Calculated properties

compound; symmetry; case; theory; remark; result
AlSc; Pm-3m, #221; tantalum substitutional on aluminum, rich limits set by the pure elements or spontaneous vacancies, ignoring other compounds; optB86b-vdW on r2SCAN geometries; not checked against measurements; "dissolution energy of Ta from bulk Ta (Sc-rich) -0.31 eV; dissolution energy of Ta from bulk Ta (Al-rich) 0.64 eV"
an extra Mn atom in amorphous Si3N4; -; charge 0, mean over cells' lowest sites; r²SCAN; "not checked against measurements; a learned potential made the glass; the guest binds to a flaw of the glass in some cells"; "formation energy in the Mn-rich limit (bulk Mn reference) 0.08 eV; solution energy referenced to the isolated Mn atom -3.14 eV"
titanium nitride; Fm-3m, #225; P bound to the N vacancy, P next to 6 Ti, including the vacancy's formation, P taken from PH3 with release of H2, removed N referred to the pure element; PBEsol on rescaled r2SCAN geometries; not checked against measurements; "heat of solution without zero-point correction 4.36 eV; ZPE-corrected solution energy (ZPE from r2SCAN) 4.22 eV"
hafnium carbide; Fm-3m, #225; chromium substitutional on hafnium, rich limits set by the pure elements or spontaneous vacancies, ignoring other compounds; optB86b-vdW on r2SCAN geometries; not checked against measurements; "dissolution energy of Cr from bulk Cr (Hf-rich) 2.79 eV; dissolution energy of Cr from bulk Cr (C-rich) 1.37 eV"